DFT results

When Sc3GeSe2 [Immm, No. 71] is calculated with DFT-r2SCAN, the compression modulus is 84 GPa.